Simulation summary

With PBEsol, we obtain for calcite-type NiCO3 (+1.5% shear strain between [11-20] and [1-100]) a calculated band gap of 1.42 eV. With PBEsol, we obtain for BaCaCr2O6 (P4/mmm) (no spin) a calculated band gap of 0.00 eV. Calculations on PdAuAg6 (P4/mmm) with LAK yield a calculated band gap of 0.00 eV. Calculations on YCd (Pm-3m) (on the lattice of TmCd) with r²SCAN yield a calculated band gap of 0.00 eV. With WC, we obtain for InSc3O6 (R3) a calculated band gap of 3.92 eV. With HSEsol, we obtain for K2S3 (Cmc21) a calculated band gap of 2.35 eV. With HSE06@PBE, we obtain for Ge3Si3N8 (C2) a calculated band gap of 4.22 eV. With HSE06, we obtain for AlB2N3 (C2/m) a calculated band gap of 4.44 eV.